crystal & case & functional & remark & trap energy E$_{T}$ − E$_{V}$ for the +3/+2 transition, with respect to the InP valence band [eV] & trap depth below the InP conduction band edge, +3/+2 transition [eV] & defect level (+3/+2) above E$_{V}$ of a-Al$_{2}$O$_{3}$ [eV] & (+3/+2) charge transition level below the CBM of amorphous Al$_{2}$O$_{3}$ [eV] & trap energy E$_{T}$ − E$_{V}$ for the +2/+1 transition, with respect to the InP valence band [eV] & trap depth below the InP conduction band edge, +2/+1 transition [eV] \\
\hline
P vacancy near the interface of Al$_{2}$O$_{3}$ on InP(001) with In surface termination & 7.9 Å into the InP from interface 2, the lower cation-terminated (001) face of InP against Al2O3, at a site bonded to 4 In & HSE06 & one site in one model; a metastable level; this method missed its lab check & 0.49 & 0.83 & 1.73 & 3.71 & 0.16 & 1.16 \\